Computed values

At the r²SCAN+U level, rhombohedral Cs₂Zn₃NpF₁₂ (R-3m, no. 166) shows an absolute value of eQV_zz/h at the zinc nucleus of 21.9 MHz and a highest ν_NQR(Zn) of 6.50 MHz. At the r²SCAN+rVV10 level, trigonal CsRbCeBr₆ (P-31c, no. 163) shows an absolute value of eQV_zz/h at the bromine nucleus of 65.0 MHz and a highest ν_NQR(Br) of 32.6 MHz. At the r2SCAN level, cubic ZrTaZn₄ (F-43m, no. 216) shows an absolute value of eQV_zz/h at the tantalum nucleus of 447 MHz, a highest ν_NQR(Ta) of 95.9 MHz, an electric field gradient Vzz at Zn of 4.88 ×10²¹ V/m², a quadrupole asymmetry parameter for zinc of 0.00, an absolute value of eQV_zz/h at the zinc nucleus of 14.4 MHz and a highest ν_NQR(Zn) of 4.32 MHz. According to r²SCAN+U, rhombohedral Li₂MgMnBr₆ (R3, no. 146) has an absolute value of eQV_zz/h at the manganese nucleus of 0.082 MHz and a highest ν_NQR(Mn) of 0.024 MHz. At the r2SCAN level, NaTiO(PO4) (P21/c) shows an absolute value of eQV_zz/h at the titanium nucleus of 65.7 MHz, a highest ν_NQR(Ti) of 14.0 MHz, an electric field gradient Vzz at P of -0.58 ×10²¹ V/m² and a quadrupole asymmetry parameter for phosphorus of 0.58. According to r2SCAN, tetragonal Co₂IrPd (P4/mmm, no. 123) has an absolute value of eQV_zz/h at the palladium nucleus of 48.5 MHz and a highest ν_NQR(Pd) of 14.5 MHz. At the r2SCAN level, MnInZrSe3 (Cmcm) shows an absolute value of eQV_zz/h at the indium nucleus of 38.3 MHz, a highest ν_NQR(In) of 5.96 MHz, an electric field gradient Vzz at Zr of 1.42 ×10²¹ V/m², a quadrupole asymmetry parameter for zirconium of 0.16, an absolute value of eQV_zz/h at the zirconium nucleus of 6.04 MHz and a highest ν_NQR(Zr) of 1.80 MHz. At the r2SCAN level, tetragonal Ca₂Pd₄Ge₃Sb (P-4m2, no. 115) shows an absolute value of eQV_zz/h at the antimony nucleus of 223 MHz and a highest ν_NQR(Sb) of 66.8 MHz. According to r²SCAN+rVV10, monoclinic RbHS₃ (P2₁, no. 4) has an absolute value of eQV_zz/h at the hydrogen nucleus of 0.074 MHz and a highest ν_NQR(H) of 0.059 MHz. According to r2SCAN, orthorhombic TaNi₃Pd₂ (Cmmm, no. 65) has an absolute value of eQV_zz/h at the palladium nucleus of 80.9 MHz and a highest ν_NQR(Pd) of 24.2 MHz. According to r2SCAN, hexagonal Y₃RhIn₃Ge₂ (P-62m, no. 189) has an absolute value of eQV_zz/h at the indium nucleus of 293 MHz, a highest ν_NQR(In) of 48.5 MHz, an electric field gradient Vzz at Ge of -9.63 ×10²¹ V/m², a quadrupole asymmetry parameter for germanium of 0.00, an absolute value of eQV_zz/h at the germanium nucleus of 45.6 MHz and a highest ν_NQR(Ge) of 7.61 MHz. According to r2SCAN, Mg5ZnIn (P4/mmm) has an absolute value of eQV_zz/h at the indium nucleus of 106 MHz and a highest ν_NQR(In) of 17.7 MHz. According to r2SCAN, tetragonal Mg₄NiGa (I4/mcm, no. 140) has an absolute value of eQV_zz/h at the gallium nucleus of 10.0 MHz and a highest ν_NQR(Ga) of 5.01 MHz. At the r2SCAN level, Hf2CrAl (P4/mmm) shows an absolute value of eQV_zz/h at the chromium nucleus of 14.4 MHz, a highest ν_NQR(Cr) of 7.19 MHz, an electric field gradient Vzz at Al of -0.45 ×10²¹ V/m², a quadrupole asymmetry parameter for aluminum of 0.00, an absolute value of eQV_zz/h at the aluminum nucleus of 1.60 MHz and a highest ν_NQR(Al) of 0.480 MHz. According to r2SCAN, orthorhombic ScMg₂Rh₂ (Cmmm, no. 65) has an absolute value of eQV_zz/h at the magnesium nucleus of 4.31 MHz, a highest ν_NQR(Mg) of 1.23 MHz, an electric field gradient Vzz at Rh of 4.96 ×10²¹ V/m² and a quadrupole asymmetry parameter for rhodium of 0.31. At the r2SCAN level, monoclinic CsBe₂InF₈ (C2/m, no. 12) shows an absolute value of eQV_zz/h at the beryllium nucleus of 0.541 MHz, a highest ν_NQR(Be) of 0.271 MHz, an electric field gradient Vzz at In of -1.59 ×10²¹ V/m², a quadrupole asymmetry parameter for indium of 0.40, an absolute value of eQV_zz/h at the indium nucleus of 29.7 MHz and a highest ν_NQR(In) of 4.89 MHz.